Simulation summary

## W(110) deposited on SrF$_2$(111) (fluorite structure)
r2SCAN+rVV10 results
remark: this method failed a lab check: a work of adhesion's change between two substrates
separation work: 0.580 J/m^2
work of adhesion (capped at twice the metal surface energy): 0.585 J/m^2
wetting angle: 148 degrees